Simulation summary

When a substitutional Sn impurity at the Zn site (SnZn) in wurtzite zinc monoxide is calculated with HSE06, the net spin moment (charge +2) is 0 μB and the net spin moment (charge +1) is 1 μB. We ran HSE06 on an oxygen–hafnium divacancy (VO–VHf) in hafnon (hafnium(IV) silicate) and found that its net spin moment (charge 0) is 0 μB, its net spin moment (charge -2) is 0 μB and its net spin moment (charge -3) is 1 μB. When the complex formed by a substitutional Si impurity at the Ge site and a substitutional Ga impurity at the Ge site (SiGe–GaGe) in tetragonal germanium(IV) oxide is calculated with HSE06, the net spin moment (charge +1) is 2 μB, the net spin moment (charge 0) is 1 μB and the net spin moment (charge -1) is 0 μB. We ran HSE06 on S on N's site next to Sc on Al's site in wurtzite AlN (P63mc) and found that its net spin moment (charge +1) is 0 μB and its net spin moment (charge 0) is 1 μB. When the complex formed by a La vacancy defect and a substitutional Hf impurity at the Al site (VLa–HfAl) in rhombohedral perovskite lanthanum aluminium oxide is calculated with HSE06, the net spin moment (charge -1) is 1 μB and the net spin moment (charge -2) is 0 μB. We ran HSE06 on Sn on Ga's site next to Zn on Ga's site in wurtzite GaN (P63mc) and found that its net spin moment (charge 0) is 0 μB. We ran HSE06 on the complex formed by a substitutional Si impurity at the La site and a substitutional Si impurity at the La site (SiLa–SiLa) in A-type lanthanum sesquioxide and found that its net spin moment (charge +3) is 1 μB, its net spin moment (charge +2) is 0 μB and its net spin moment (charge 0) is 0 μB. When a N-vacancy complex (VSi–NSi) in diamond cubic elemental silicon is calculated with HSE06, the net spin moment (charge +1) is 0 μB and the net spin moment (charge 0) is 1 μB. When the complex formed by a substitutional Ti impurity at the Si site and a Si-on-C antisite (TiSi–SiC) in 4H-carborundum is calculated with HSE06, the net spin moment (charge +1) is 1 μB, the net spin moment (charge 0) is 0 μB and the net spin moment (charge -1) is 1 μB. When Ba on Zr's site in monoclinic ZrO2 (P21/c) is calculated with HSE06 (remark: the host may rearrange around Ba_Zr(+2); a lower state of Ba_Zr(+2) may be missing), the net spin moment (charge +2) is 2 μB. When a vacancy of Zn next to a vacancy of Zn in ZnTe (F-43m) is calculated with HSE06 (remark: v_Zn–v_Zn can rearrange into a lower defect), the net spin moment (charge -2) is 0 μB, the net spin moment (charge -3) is 1 μB and the net spin moment (charge -4) is 0 μB. When the complex formed by a substitutional Y impurity at the Hf site and a substitutional Sc impurity at the Hf site (YHf–ScHf) in ferroelectric orthorhombic hafnium(IV) oxide is calculated with HSE06, the net spin moment (charge -2) is 0 μB.